Simulation summary

crystal; space group; system; method; result
Cr4GeC2As; P-6m2; Si substituting for C, 1 in 8; PBEsol; "lattice parameter a 3.016 angstrom; c-axis length 11.46 angstrom; average distance from the dopant site to its 6 nearest neighbors 2.257 angstrom; volume change per atom 3.753 %"
SnGe7; C2/m; Bi_Sn center, 1 in 4; r2SCAN; "lattice parameter a 14.26 angstrom; lattice parameter b 8.259 angstrom; c-axis length 7.118 angstrom; average distance from the dopant site to its 4 nearest neighbors 2.733 angstrom; volume change per atom 1.612 %"
In2AlTe4; I-42m; -; r2SCAN; "lattice parameter a 6.912 angstrom; c-axis length 10.78 angstrom"
delafossite CuGaO2; -; Mo_Cu center, 25% Mo; r2SCAN; "lattice parameter a 2.969 angstrom; c-axis length 17.72 angstrom; average distance from the dopant site to its 2 nearest neighbors 2.053 angstrom; volume change per atom 3.538 %"